diamond cubic Si (Fd-3m), Fe on Si's site, charge +1, spin 3/2, about Cs symmetry, nucleus: Si with 4 Si at 2.36 to 2.38 Å, 3.8 Å from the atom with the most spin, mean of 2 alike
functional: PBEsol on HSE06 geometries
remark: not fully relaxed; another electronic state than HSE06's; may be spin-contaminated; not a gapped ground state in this method; sensitive to the k-mesh
net unpaired spin inside the atomic Voronoi polyhedron: 0.007 electrons